formula; system; method; remark; infrared intensity (per cell, field normal to the surface) [km/mol]
aminated monoclinic HfO2(001) covered with bridging NH2 (3.8 per nm²) and bridging OH (3.8 per nm²); band of the scissor of NH2 bonded to two Hf (2 modes per cell) at the reacting site after the step N-H* + HfCl4 → N-HfCl3* + HCl, lateral cell size 1.1 nm²; PBEsol; "not checked against measurements; the product may have lower forms"; 24
α-quartz SiO2(0001) surface with 9.7 geminal silanols/nm²; "band of the symmetric Si-C stretch of CH3 bonded to Si (mixed with the symmetric Si-O stretch of O bonded to two Si; one mode per cell) at the reacting site after the step O-H* + SiMe3(NMe2) → O-SiMe3* + HNMe2, lateral cell size 1.4 nm²"; rev-vdW-DF2; "not checked against measurements; the product may have lower forms; less sure, as it couples to atoms that were held"; 2.0
Ru(0001) with hcp-site O at one-quarter-monolayer coverage in a (2×2) arrangement; band of the up-and-down vibration of H bonded to three Ru (one mode per cell) at the reacting site after the step RuCp2 → C10H9Ru* + H* (RuCp2 dissociates at a C-H bond of a ring), lateral cell size 1.0 nm²; r2SCAN+rVV10; "not checked against measurements; the product may have lower forms"; 0.0
amorphous InGaZnO4 surface model (OH coverage = 6.9 nm⁻²); band of the O-H stretch of OH bonded to Ga (one mode per cell) at the reacting site before the step O-H* + O-SiH3* → (O)2SiH2* + H2 (earlier: SiH3(NiPr2) binds at O-H and loses NiPr2 as HNiPr2), lateral cell size 1.2 nm²; PBEsol; "not checked against measurements; one small patch, and a learned potential made the glass"; 4.3
Mo(110) (clean); band of the antisymmetric C-H stretch of CH3 bonded to N (2 modes per cell) at the reacting site after the step NMe2* → MeN=CH2* + H* (earlier: NMe2 is adsorbed alone), lateral cell size 1.1 nm²; PBEsol; "not checked against measurements; the product may have lower forms"; 3.8
amorphous Al2O3 with 7.2 OH per nm²; band of the Hf-Cl stretch of Cl bonded to Hf (one mode per cell) at the reacting site after the step O-H* + HfCl4 → O-HfCl3* + HCl, 1.1 nm² cell; r2SCAN+rVV10; "not checked against measurements; one small patch, and a learned potential made the glass; other bonds also changed, which the equation doesn't show; the product may have lower forms; less sure, as it couples to atoms that were held"; 46
Si0.5Ge0.5(100) bearing OH at the Si end and H at the Ge end of each dimer, zigzagging along the dimer row; band of the antisymmetric Mo-O stretch of O bonded to Mo (one mode per cell) at the reacting site after the step O-H* + MoO2Cl2 → O-MoO2Cl* + HCl, lateral cell size 1.2 nm²; PBEsol; "not checked against measurements; one random arrangement of the alloy; the product may have lower forms"; 0.7
AlN(10-10) fully covered with Al–NH2 and N–H groups (one adsorbate per top-layer Al or N); band of the antisymmetric N-H stretch of NH2 bonded to Hf (2 modes per cell) at the reacting site after the step N-H* + N-Hf(NH2)3* → (N)2Hf(NH2)2* + NH3 (earlier: HfCl4 binds at N-H and loses Cl as HCl, then NH3 replaces the grafted group's Cl with NH2, releasing HCl (three times)), lateral cell size 0.9 nm²; rev-vdW-DF2; "not checked against measurements; the product may have lower forms"; 4.9
Al(111) (clean); band of the torsion of CH3 bonded to N (one mode per cell) at the reacting site after the step SiMe3* → SiMe2* + Me* (earlier: SiMe3(NMe2) dissociates at its bond to NMe2), lateral cell size 1.1 nm²; PBEsol; "not checked against measurements; the product may have lower forms"; 0.3
anatase TiO2(001) bearing 4.7 terminal OH per nm²; "band of the Ti-O stretch of OH bonded to Ti (the lower in wavenumber of 2 such; 3 modes per cell), lateral cell size 1.3 nm²"; PBEsol; "not checked against measurements; the real surface's full reconstruction is left out"; 18
otherwise hydrogen-covered silicon (110) face; band of the antisymmetric Si-H stretch of SiH3 bonded to Si (one mode per cell) at the reacting site before the step SiH3* → SiH* + H2(g) (at two bonded surface atoms (Si-SiH3 and Si-H)), lateral cell size 1.3 nm²; r2SCAN+rVV10; not checked against measurements; 0.1
Ir(111) (clean); "band of the twist of CH2 bonded to C and Ir (mixed with the rock of CH3 bonded to C; one mode per cell) at the reacting site after the step ZnEt* → Zn* + Et* (earlier: ZnEt2 dissociates at its bond to Et), lateral cell size 1.0 nm²"; r2SCAN+rVV10; "not checked against measurements; noisy force constants; the product may have lower forms"; 0.1